Simulation summary

Q: What does HSE06 ΔSCF on r2SCAN geometries give for a Zn atom (neighbours O at 1.85, 1.85 and 2.13 Å; nearest metal In at 3.23 Å; 1.99 Å from the defect) at an O vacancy (charge +2; the missing O was bonded to 2 In and 1 Zn; nearest metals Zn at 2.0 Å, In at 2.0 Å, In at 2.6 Å, Ga at 3.1 Å and Ga at 3.2 Å) in amorphous phase of InGaZnO₄ (270 K/ps quench) (remark: not checked against measurements; a learned potential made the glass; without the cell's charged background, about 0.2 eV higher per unit of positive charge)?
A: The ΔBE(Zn 2p) relative to the Zn mean in the defect-free film is 0.63 eV.